DFT results

DFT-PBE gives NaCoF4 (Cmmm) (-1% biaxial strain in the (001) plane) a magnetic moment per atom of 0.67 μB per atom.
PET-MAD-S 1.6 (machine-learned potential) predicts that W2MoSi6 (C222) (+1% isotropic strain within the (010) plane) has a strain energy Es of 3.648 meV atom⁻¹ and an avg. in-plane stress (+ = tension) of 4.407 GPa.
DFT (r2SCAN) gives KTaO3 (Pm-3m) (+2.4% biaxial strain in the (111) plane, other dimensions held) (remark: doubtful: the result may have an error that comes from the set-up or the analysis) a conduction-band effective mass of 0.44 mₑ. When unstrained KTaO3 (perovskite, Pm-3m) is measured, the electron mass is 0.69 m_e.
MACE-MPA-0 (machine-learned potential) predicts that Ba2NbPbO6 (P4/mmm) has an average volume per atom of 16.2 A^3/atom.